We ran r2SCAN on V_O defect in the interface region of a-La2O3 on a-HfO2 (5.7 Å deep in the a-La2O3 layer measured from interface 1, bonded to 4 La) (remark: one site in one model; shallow levels aren't counted; the defect moves or rebonds away from this site; a charge that is stable in HSE06 wasn't tried in r2SCAN; a lower structure may be missing) and found that its energetically favored charge state with the Fermi level at the top of the valence band of amorphous La2O3 is 2 e and its defect charge state with the Fermi level at the conduction band edge of amorphous La2O3 is 0.00 e.